First-principles data

Q: What does PET-OMAD-S+D3(BJ) (machine-learned potential) give for trigonal Sn₃S₅Se [P3m1, trigonal]?
A: The elastic tensor component C44 is 16.17 GPa and the Poisson's ratio νH in the Hill approximation is 0.260.

Task: estimate the MACE-MPA-0 (machine-learned potential) result for ZrTi3NbN5 [I4mm].
Answer: elastic tensor component C44 91.30 GPa